Calculated properties

Crystal	Symmetry	Functional	Remark	QP mass enhancement
Au$_2$Ti$_3$W$_3$	R32	PBEsol+DMFT	doubtful: differences from other cells or methods may come from unequal k-meshes, smearings or other settings	1.076